At the HSE06 hybrid DFT level, Li2BaSiSe4 (I-42m) shows a formation energy from the elements of -1.39 eV atom⁻¹.
According to DFT (PBEsol), the Co-Cu-Ti compound Co5CuTi6 (Cmmm, orthorhombic) (under biaxial strain of -2% in the (100) plane) has a unit-cell parameter a of 4.262 Å, a b of 12.26 Å, a c of 5.820 Å, a crystallographic density Dx of 7.051 g/cm^3, a mean nearest-neighbour distance of 2.493 Å and a shortest center-to-vertex distance in the Ti coordination polyhedron of 2.480 Å.
At the PET-OMat-S (machine-learned potential) level, Mo3MnAl2C2 (P3m1) shows an average volume per atom of 12.8 A^3/atom.
According to PET-OMAD-S (machine-learned potential), vanadium tantalum niobium carbide (V2Ta3Nb2C7) (R3m, rhombohedral) has a formation energy from the elements of -0.60 eV atom⁻¹.
At the DFT-LDA level, D019 MoCo3 shows a N(E) within ~0.2 eV of EF of 1.124 states/eV per atom and a maximum site-projected spin moment of 0.001 μB.
At the DFT (PBEsol) level, HgIn4Sb4Se (R3m, rhombohedral) (-0.8% strain applied along the [11-20] axis) shows an average volume per atom of 33.5 A^3/atom.
At the r2SCAN meta-GGA level, the La-Cd-Ga compound LaCdGa (P6_3/mmc, hexagonal) shows a N(E) within ~0.2 eV of EF of 0.537 states/eV per atom.
According to PET-OMAD-S (machine-learned potential), hafnium scandium copper silicide (HfScCu2Si2) (P2_1/m, monoclinic) has a K0 of 128 GPa.